First-principles data

Q: What does DFT-LDA give for a (100) slab of Pd5Cu2 in C2/m (t_film = 10.9 Å)?
A: The mean density of states in a window of roughly ±0.2 eV centred on EF is 1.224 states/eV per atom.

Q: What does rev-vdW-DF2 give for a (001) slab of pyrite-type palladium diantimonide (t_film = 6.5 Å) (remark: doubtful)?
A: The vacuum work function is 4.71 eV.

Task: estimate the PET-OMat-S (machine-learned potential) result for a neutral Ru vacancy in ThRu2 in I41/amd (under +1% of biaxial strain in the (001) plane, 24-atom cell, Th-rich).
Answer: defect formation enthalpy ΔHf 1.03 eV

Task: estimate the r²SCAN result for PdCo2S4 in Fd-3m.
Answer: mean density of states in a window of roughly ±0.4 eV centred on EF 0.500 states/eV per atom